With transition-state theory on HSE06-D3(BJ)//r2SCAN+rVV10, we obtain for the reaction Ru(dmbd)(CO)3 → RuC9H10O3(NH2)* (in which the surface's Si-N bond parts, with what it took from the surface in brackets; Ru(dmbd)(CO)3 = tricarbonyl(2,3-dimethylbutadiene)ruthenium) at a full inhibitor layer of acetic acid (bound by AcOH + NH2* → C2H3O2* + NH3; 4.3 per nm²) on amorphous Si3N4 with surface densities of 4.3 NH2 and 4.3 NH per nm² (1.16 nm² surface unit cell, gas-phase pressure of 10 Pa) (remark: not checked against measurements; its edge-sharing tetrahedra may be unusually reactive; one patch of a glass that a learned potential made; the slab has a lower form; with estimated vibrations) an Arrhenius Ea of the reaction from the adsorbed state at 250 °C of 1.65 eV, a base-10 logarithm of the unimolecular rate constant from the adsorbed state in s⁻¹ at 250 °C of -4.8, a log kb (base 10, backward reaction, s⁻¹) at 250 °C of -2.4 and a log10 of the reactive sticking probability at 250 °C of -17.6.

Calculations on an isolated pair of neutral Mo atoms (lowest electronic state found, classical scattering by the repulsive part of the potential, by centre-of-mass energy) with scalar-relativistic CCSD(T) (remark: not checked against measurements; less sure, as one determinant describes the pair poorly) yield a momentum-transfer cross section at 100 eV of 4.34 Å², a momentum-transfer cross section at 300 eV of 2.96 Å², a momentum-transfer cross section at 1000 eV of 1.74 Å² and a momentum-transfer cross section at 3000 eV of 0.918 Å².